{"formula": "TlYTe2", "sg": "R-3m, No. 166", "case": "(0001)-oriented surface, terminated by half a plane of Tl over Te, from the bulk band edges", "xc": "r2SCAN+rVV10", "IP [eV]": 3.36}